First-principles data

With PBEsol, we obtain for Rb2KOCl in Cmcm an enthalpy of formation of -1.40 eV/atom. Calculations on CrRh2 intermetallic in Cmcm, #63 with MACE-MPA-0 (machine-learned potential) (remark: without LO-TO splitting) yield a highest Γ-point phonon frequency of 239 cm-1. With HSE06, we obtain for the (101) facet of Sc2As (scandium arsenide) in P4/nmm, #129 (d_slab = 13.9 Å) a workfunction of 3.06 eV. Calculations on neutral interstitial gold (Au(i)) in Ba2Pt3AuGa4 intermetallic in P-4m2, #115 (30-atom cell, μ_i = μ_i(pure element)) with HSE06 (remark: doubtful: it includes the strain energy of another functional's geometry) yield an E_form of 0.86 eV. Calculations on Ga6AsN5 in P31m, #157 with r2SCAN yield a cell volume per atom of 12.9 Å³ per atom. With PBEsol, we obtain for a (001) film of Mo2Pd3 (about 10 Å thick ({100} on the underlying cubic axes)) a workfunction of 4.37 eV. With PBEsol, we obtain for ZrW2Cr2MoN6 in P312 a computed energy gap of 0.00 eV. Calculations on a nickel substitutional (NiMn) (site 1 of 2) in Mn in P6_3/mmc, #194 (Ni doping level: 4.17%) with TM (remark: doubtful: the average over energy may be far from the value at the Fermi level itself, and can even change the other way) yield an electronic DOS in a window of about ±0.4 eV centered on the Fermi energy of 1.352 states/eV per atom. With r²SCAN+SOC, we obtain for the (11-20) facet of YScAu2Ga2 intermetallic in P-3m1, #164 (d_slab = 6.6 Å) a workfunction of 4.34 eV. With r²SCAN+SOC, we obtain for the (100) surface of BaMgAgGe2 in I-4m2 (6.8 Å film) a workfunction of 3.54 eV. With r2SCAN, we obtain for the (010) facet of NbVO5 (niobium vanadium oxide) in P2_1/m, #11 (d_slab = 9.2 Å) a computed energy gap of 1.70 eV. Calculations on CoAg2CuSn4 intermetallic in P2/m, #10 with r2SCAN yield a lattice constant a of 5.399 angstrom, a unit-cell parameter b of 4.153 angstrom and a c-axis lattice parameter of 7.201 angstrom. Calculations on a neutral sulfur vacancy (VS) (site 6 of 6) in Li2In2SiS6 in Cc, #9 (calculated in a cell of 44 atoms) with HSE06 yield a largest atomic shift in the host crystal of 0.518 angstrom. Calculations on the (100) facet of CdZn2O3 (cadmium zinc oxide) in I-4m2, #119 (d_slab = 8.3 Å) with r²SCAN+D4 yield a γ_surf of 1.18 J m⁻². Calculations on cubic CaSiO3 perovskite in Pm-3m with AM05 yield a computed maximum bandgap in the neighbourhood of the Fermi energy of 3.960 eV and a computed ε(lowest unoccupied) − ε(highest occupied) of 3.960 eV. With HSE06, we obtain for the (100) facet of SrCuGaN (strontium copper gallium nitride) in P4/nmm, #129 (d_slab = 7.5 Å) (remark: doubtful) an electronic DOS in a window of about ±0.2 eV centered on the Fermi energy of 0.199 states/eV per atom.